DFT results

Within r2SCAN+rVV10, Sc₂ZrS₄ (Cmmm) is found to have a shear modulus of elasticity of 56 GPa and a modulus of elasticity in tension of 137 GPa.
Within r²SCAN, WReCo₂B₂ (Pmn2₁) is found to have a shear modulus of elasticity of 199 GPa and a modulus of elasticity in tension of 504 GPa.
Within r²SCAN, MgMo₃O₆ (Cm) is found to have a shear modulus of elasticity of 54 GPa and a modulus of elasticity in tension of 139 GPa.
Within r²SCAN, YCo₂NiZn₂ (Cmmm) is found to have a shear modulus of elasticity of 62 GPa and a modulus of elasticity in tension of 157 GPa.
Ta2BeC (P63/mmc) was studied in r²SCAN, where its shear modulus of elasticity equals 127 GPa and its modulus of elasticity in tension equals 314 GPa.
Within r2SCAN+rVV10, RuSbS (P21/c) is found to have a shear modulus of elasticity of 99 GPa and a modulus of elasticity in tension of 243 GPa.
Within r²SCAN, MgAl₂GeO₆ (P2₁/c) is found to have a shear modulus of elasticity of 92 GPa and a modulus of elasticity in tension of 233 GPa.
RbVF₃ (Pm3̄m) was studied in r2SCAN+U, where its shear modulus of elasticity equals 41 GPa and its modulus of elasticity in tension equals 104 GPa.
LaNi₂P₄ (I4/mmm) was studied in r²SCAN, where its shear modulus of elasticity equals 56 GPa and its modulus of elasticity in tension equals 147 GPa.
Ag2SnTe3 (C2/m) was studied in r2SCAN+rVV10, where its shear modulus of elasticity equals 22 GPa and its modulus of elasticity in tension equals 60 GPa.
Sn₂Sb₂Te₅ (P3̄m1) was studied in r2SCAN+rVV10, where its shear modulus of elasticity equals 24 GPa and its modulus of elasticity in tension equals 59 GPa.
MoO(OH) (Pmn2₁) was studied in r2SCAN+U, where its shear modulus of elasticity equals 64 GPa and its modulus of elasticity in tension equals 169 GPa.